First-principles data

r2SCAN ΔSCF on r2SCAN+rVV10 geometries predicts that a C atom (in C6H16NSi; bonded to 2 H, N and C; one of 2 alike) of the adsorbed product of the step O-H* + SiMe3(NEt2) → O-SiMe2(NEt2)* + CH4 on amorphous SiO2 bearing 4.1 OH groups per square nanometer (coverage 0.69 per nm²) (remark: not checked against measurements; one small patch, and a learned potential made the glass; the surface is metastable, as it has a lower form; the product may have lower forms) has a core-level C 1s binding-energy shift (relative to C bonded to 2 H, N and C in gaseous SiMe3(NEt2)) of -0.05 eV. HSE06 ΔSCF on r2SCAN+rVV10 geometries predicts that a C atom (in C4H13HfN2O; bonded to 3 H and N; one of 4 alike) of the adsorbed product of the step O-Hf(NMe2)3* + H2O → O-Hf(NMe2)2(OH)* + HNMe2 (earlier: Hf(NMe2)4 binds at O-H and loses NMe2 as HNMe2) on hydroxylated monoclinic ZrO2(-111), with 4.5 bridging OH per nm² (coverage 0.75 per nm²) (remark: not checked against measurements; the product may have lower forms) has a C 1s binding-energy shift relative to gas-phase Hf(NMe2)4 (C bonded to 3 H and N), averaged over 8 atoms of this kind of -0.84 eV. PBEsol ΔSCF on r2SCAN+rVV10 geometries predicts that a C atom (in C7H12NOZr; bonded to 3 H and N; one of 2 alike) of the adsorbed product of the step O-Zr(C5H5)(NMe2)2* + H2O → O-Zr(C5H5)(NMe2)(OH)* + HNMe2 (earlier: ZrCp(NMe2)3 binds at O-H and loses NMe2 as HNMe2) on HfO2(-111) (monoclinic, hydroxylated, 2.3 terminal OH nm⁻² + 2.3 bridging OH nm⁻²) (coverage 0.76 per nm²) (remark: not checked against measurements; the product may have lower forms) has a ΔBE(C 1s) relative to C bound to 3 H and N in CpZr(NMe2)3 vapor of -0.51 eV. RPBE ΔSCF on r2SCAN+rVV10 geometries gives a C atom (in a molecule with no bond to the surface; bonded to H and 2 C; one of 5 alike) of intact adsorbed PhSH on H/Ru(0001) (1 ML, fcc hollow) (coverage 0.99 per nm²) (remark: not checked against measurements; a charge-transfer final state, so the main line may lie higher) a core-level C 1s binding-energy shift (relative to C bonded to H and 2 C in gaseous PhSH, a mean over 5 such atoms, after adding the adsorbate-free surface's work function) of -1.10 eV. PBEsol ΔSCF on r2SCAN+rVV10 geometries gives a C atom (bonded to 3 H, and to Al of the surface) of intact adsorbed InMe3 on F/AlN(0001) at θ = 0.75 F per surface Al (coverage 1.00 per nm²) (remark: not checked against measurements; the slab has an unscreened polarization field; partly dissociated, with a bond stretched by over 18%; at best metastable, as a reacted form is lower; a bond of the surface opens) a C 1s core-level shift relative to C bonded to 3 H and In in gas-phase InMe3 of -0.01 eV. r2SCAN ΔSCF predicts that Al on Si's site next to N on C's site in 4H-SiC (space group P63mc) (4H polytype, charge 0, on the Si site with 4 C at 1.88 to 1.89 Å and the C site with 4 Si at 1.88 to 1.90 Å, atom: C with 3 Si at 1.84 to 1.86 Å and 1 Al at 1.96 Å, 2.0 Å from the defect) (remark: such values missed their lab check) has a C 1s core-level shift relative to the same site in the perfect crystal of -0.61 eV, a C 1s core-level binding energy shift relative to the average over C sites in the perfect crystal of -0.64 eV, a C 1s BE shift due to initial-state effects, relative to the same lattice site in the pristine bulk of -0.64 eV and a screening contribution to the C 1s binding-energy shift with respect to the corresponding site in the pristine crystal of 0.03 eV. r2SCAN ΔSCF on r2SCAN+rVV10 geometries predicts that a C atom (in a molecule with no bond to the surface; bonded to 3 H and N; one of 10 alike) of intact adsorbed Ta(NMe2)5 on NH2- and NH-covered beta-phase Si3N4(0001) (6.0 and 6.0 per nm², respectively) (coverage 0.67 per nm²) (remark: not checked against measurements) has a C 1s CLS relative to the C bound to 3 H and N in gas-phase PDMAT of -0.72 eV, an initial-state part of the C 1s shift (relative to C bonded to 3 H and N in gaseous Ta(NMe2)5) of -0.16 eV and a final-state (screening) part of the C 1s shift (relative to C bonded to 3 H and N in gaseous Ta(NMe2)5) of -0.56 eV. r2SCAN ΔSCF on r2SCAN+rVV10 geometries gives a C atom (in C6H18N3Ti; bonded to 3 H and N; one of 2 alike) of the adsorbed product of the step N-Ti(NEtMe)3* + NH3 → N-Ti(NH2)(NEtMe)2* + HNEtMe (earlier: Ti(NEtMe)4 binds at N-H and loses NEtMe as HNEtMe) on (111)-oriented TiN with one NH on every N site of the next growth layer (coverage 1.08 per nm²) (remark: not checked against measurements; an idealized termination; the product may have lower forms; the hole is probably overscreened in this small cell) a core-level C 1s binding-energy shift (relative to C bonded to 3 H and N in gaseous Ti(NEtMe)4, a mean over 4 such atoms, after adding the adsorbate-free surface's work function) of -2.38 eV and a final-state (screening) part of the C 1s shift (relative to C bonded to 3 H and N in gaseous Ti(NEtMe)4, a mean over 4 such atoms, after adding the adsorbate-free surface's work function) of -1.51 eV. PBEsol ΔSCF on HSE06 geometries predicts that a C atom (bonded to 1 C at 1.52 Å and 3 Si at 1.96 to 2.01 Å; 1.6 Å from the defect's centre; 1.3 Å into the 4H-SiC from the interface at the Si face (0001) of 4H-SiC) at a regular C-C bond with added F (charge +1; 0.2 Å into the 4H-SiC from the interface at the Si face (0001) of 4H-SiC) in a stack of 4H-SiC with SiO2 films on its polar faces (model 4) (remark: atoms' shifts narrowly missed their lab check; one small model of the interface; the passivant doesn't stay bonded at the defect; a bond of the stack has broken; the named bond stays whole, and another breaks) has a C 1s binding energy shift with respect to the average in the interior of defect-free 4H-SiC of 1.56 eV, an initial-state component of the C 1s binding-energy shift, referenced to the average peak position inside pristine 4H-SiC of 1.60 eV and a final-state term of ΔBE(C 1s) vs. avg. BE inside defect-free 4H-SiC of -0.04 eV. PBEsol ΔSCF on r2SCAN+rVV10 geometries gives a C atom (in C6H18N3Ti; bonded to 3 H and N; C-N 1.48 Å) of the adsorbed product of the step Ti(NMe2)4 → Ti(NMe2)3* + NMe2* on p(2×2) asymmetric-dimer reconstruction of clean Si(100) (coverage 0.85 per nm²) (remark: not checked against measurements; the product may have lower forms) a carbon 1s core-level binding-energy shift relative to C bonded to 3 H and N in gaseous Ti[N(CH3)2]4, mean of 8 atoms of this kind of 0.29 eV.